Calculated properties

PET-MAD-S 1.6 (machine-learned potential) predicts that an ordered Sn₀.₂₅Ge₀.₇₅(1 0 0) slab [C2, No. 5] (H-passivated thin film, t = 16.7 Å) has a γ (relative to bulk and molecular H₂) of 0.467 J/m².
r2SCAN meta-GGA gives the Heᵢ[0] defect in TiMn₂ [Fd3̄m, No. 227] (calculated in a cell of 24 atoms) (remark: doubtful: the cells may be in different spin or electronic states, so their differences needn't come from the stated change) a mean density of states in a window of roughly ±0.4 eV centred on EF of 0.718 states/eV per atom, a spin polarization ratio near the Fermi energy of 35.93 %, a total magnetization of the cell of 19.04 μB and a highest spin magnetic moment among all atomic sites of 2.251 μB.
r2SCAN meta-GGA gives the Vac_{Ge}[0] defect in Co₃GaGe₂ [P6/mmm, No. 191] (calculated in a cell of 36 atoms) a mean radial shift ⟨Δr⟩ of the defect's first neighbours (negative if inward) of -0.082 Å and a greatest distance moved by any host atom of 0.091 Å.
DFT (PBEsol) gives the Pt_{Cu} defect in CsCu₃O₂ [P3̄m1, No. 164] (with 5.56% platinum) (remark: doubtful: the moment doesn't fit the electron count, so bands are partly filled on this k-mesh) a total magnetization of the cell of 0.534 μB and a highest spin magnetic moment among all atomic sites of 0.146 μB.
DFT (PBEsol) predicts that an ordered Zr₀.₅Ti₁.₅N(0 1 0) slab [Amm2, No. 38] (d_slab = 6.9 Å) has a mean density of states in a window of roughly ±0.2 eV centred on EF of 0.845 states/eV per atom.
rev-vdW-DF2 predicts that the (100) surface of Pd7SnGe2 [I4/mmm] (6.0 Å film) has a calculated bandgap energy of 0.00 eV.
PET-OMat-S (machine-learned potential) gives the Va_{S}[0] defect (next to 2 Nb and 1 V) in NbWV₂S₈ [Pmm2, No. 25] (supercell size: 24 atoms, reference: pure elements) (remark: doubtful: it includes the strain energy of another functional's geometry) an energy of formation of 2.03 eV.
DFT-LDA gives HfPtNiIn [F4̄3m, No. 216] (remark: doubtful: it includes the strain energy of another functional's geometry) a formation energy of -0.65 eV/atom.
DFT (PBEsol) gives the Sb_{P} defect in HgAsP [R3m, No. 160] (1 out of 16) (remark: doubtful) a substitution energy of -0.03 eV.
DFT (PBEsol) gives CdHgZn6TeSe7 [Cm] a volume per atom of 24.6 Å³/atom.
HSE06 hybrid DFT gives BaAl₄Se₇ [Pc, No. 7] an a-axis lattice constant of 7.684 Å, a b-axis length of 6.581 Å and a length of lattice vector c of 14.87 Å.
r2SCAN meta-GGA predicts that Ni5GeAs [P4/mmm] has a mean density of states in a window of roughly ±0.4 eV centred on EF of 0.530 states/eV per atom.
HSE03 gives ordered In₀.₅Ga₁.₅S₃ [P1, No. 1] (remark: doubtful: it includes the strain energy of another functional's geometry) a ΔE_mix vs. Cc Ga₂S₃ and Cc In₂S₃ of 5.089 meV atom⁻¹.
DFT-LDA predicts that YScAl₂ [P4/mmm, No. 123] has a mean density of states in a window of roughly ±0.4 eV centred on EF of 0.527 states/eV per atom.
MACE-MPA-0 (machine-learned potential) predicts that CaPbO3 [Pnma] has a volume per atom of 14.1 Å³/atom.
r2SCAN meta-GGA gives a MgSn₂(1 1 0) slab [C2/m, No. 12] (d_slab = 6.1 Å) a calculated bandgap energy of 0.00 eV.
r2SCAN meta-GGA predicts that Rb₂CdF₂Cl₂ [I4/mmm, No. 139] has a volume per atom of 23.7 Å³/atom.
HSE06 hybrid DFT predicts that a Cu₂SiTe₃(0 1 0) slab [Cc, No. 9] (d_slab = 12.5 Å) has a calculated lowest direct bandgap of 0.881 eV.
OFR2 predicts that a Sc₂GeTe₄(0 0 1) slab [P1̄, No. 2] (d_slab = 19.2 Å) has a calculated bandgap energy of 0.31 eV.
r2SCAN+SOC gives the Seᵢ[0] defect in ordered CdSe₀.₈₇₅Te₀.₁₂₅ [Pm, No. 6] (supercell size: 32 atoms, reference: pure elements) (remark: doubtful: it includes the strain energy of another functional's geometry) an energy of formation of 1.35 eV.
rev-vdW-DF2 predicts that SnSbSe₃ [R3̄, No. 148] has a 589 nm reflectivity of 45.77 %, a RI at 589 nm of 4.248, a k at 589 nm of 1.948, a RI at 193 nm of 1.216 and a k at 193 nm of 2.169.
DFT (PBEsol) gives the Ga_{Ge} defect in Ba₄GeP [Fddd, No. 70] (1 out of 4) a substitution energy of 0.96 eV.
HSE06 hybrid DFT gives the Cu_{Ni} defect in Zr₂NiGe₂ [C2/m, No. 12] (1 out of 6) a mean density of states in a window of roughly ±0.4 eV centred on EF of 0.385 states/eV per atom.
DFT-LDA predicts that the Si_{Ga} defect in Ca₅GaGe₂ [I4/mcm, No. 140] (1 out of 4) (remark: doubtful: the average over energy may be far from the value at the Fermi level itself, and can even change the other way) has a mean density of states in a window of roughly ±0.4 eV centred on EF of 0.594 states/eV per atom.